Calculated properties

Within DFT (r2SCAN), Pt₄PdTi (Cmmm, orthorhombic) is found to have a states at Fermi level with spin-orbit coupling of 0.68 per eV per atom. Within r2SCAN+rVV10, AuAsTe (Pca21) is found to have a mean Bader charge (Au) of -0.25 e, a mean Bader charge (As) of 0.13 e and a mean Bader charge (Te) of 0.12 e. Within DFT (r2SCAN), PtGe₃P₂ (P1, triclinic) is found to have a distance to the next valence band of 0.25 eV. Within hybrid DFT (HSE06), C20H22CuN4O8 (P-1) is found to have a calculated least direct gap of 3.31 eV.